Formula & Symmetry & System & Functional & Remark & Result \\
\hline
TiTaN2 & I41/amd & Co migration by the interstitial mechanism, an ordered alloy & r2SCAN & not checked against measurements & migration barrier E$_{m}$ (∥ [010]) 0.78 eV; 3D migration barrier 0.86 eV; highest saddle-point energy along the Co diffusion path relative to bulk Co 6.28 eV \\
the gas-phase dissociative electron attachment e⁻ + MoSCl2 → MoSCl + Cl⁻ & - & - & PBE0-D3(BJ)//ωB97X-D3(BJ) & not checked against measurements & thermochemical onset at 0 K 0.59 eV \\